Simulation summary

monoclinic GaAl2As3 (gallium aluminum arsenide) in Cc by DFT-r2SCAN => net magnetic moment 0.00 μB per atom